## a-SiO2/a-HfO2 heterostructure with a ternary oxide interlayer of 75 cation% W and 25 cation% Y
r2SCAN results
remark: a learned potential made the glass
additional thickness: 3.93 Å
energy per cation with respect to the bulk crystalline oxide: -0.001 eV

## SrTiO3(110) [Pm-3m]/AlAs(110) [F-43m] junction
r²SCAN+rVV10 with HSE06 band edges results
VBO (SrTiO3 − AlAs): -3.18 eV
CBO (SrTiO3 − AlAs): -1.83 eV